Crystal; Symmetry; Case; Theory; Remark; Result
Mo3Si; Pm-3n; Cr3Si-type structure, in tension along [111], other stresses relaxed; r²SCAN; -; "strain perpendicular to both the pulling direction and [1-10] at 15% axial extension -3.9 %; strain perpendicular to both the pulling direction and [1-10] at 17.5% axial extension -4.5 %; strain perpendicular to both the pulling direction and [1-10] at 20% axial extension -5.1 %; strain perpendicular to both the pulling direction and [1-10] at 22.5% axial extension -5.8 %; strain perpendicular to both the pulling direction and [1-10] at 25% axial extension -6.5 %"
PtAl2; Fm-3m; fluorite structure, [111] tension superimposed on a constant hydrostatic tension of 2 GPa, other stress components relaxed, stress and strain relative to the hydrostatic state; r²SCAN; past the first instability in r2SCAN; "strain perpendicular to both the pulling direction and [1-10] at 32.5% axial extension -8.4 %; strain perpendicular to both the pulling direction and [1-10] at 35% axial extension -8.6 %"
Cu; Fm-3m; ordered alloy with Ag substituting for 1 of 16 Cu atoms, Cu15Ag (neutral, Im-3m), loaded in tension along [110] with the transverse and shear stresses relaxed; r²SCAN; -; "strain perpendicular to both the pulling direction and [001] at 8.8% axial extension 2.0 %; strain perpendicular to both the pulling direction and [001] at 10% axial extension 2.6 %"
W; Im-3m; ordered alloy with Cd substituting for 1 of 16 W atoms, W15Cd (Pm-3m), neutral cell, [100] uniaxial tension with lateral and shear stresses relaxed; r²SCAN; -; "[010] lateral strain at a longitudinal tensile strain of 1% -0.3 %; [010] lateral strain at a longitudinal tensile strain of 2.5% -0.7 %; [010] lateral strain at a longitudinal tensile strain of 5% -1.4 %; [010] lateral strain at a longitudinal tensile strain of 7.5% -2.2 %; [010] lateral strain at a longitudinal tensile strain of 10% -3.1 %; [010] lateral strain at a longitudinal tensile strain of 12.5% -4.0 %"